DFT results

## PtGeTe (space group Pca2_1)
HSE06 results
calculated band-gap energy: 0.3 eV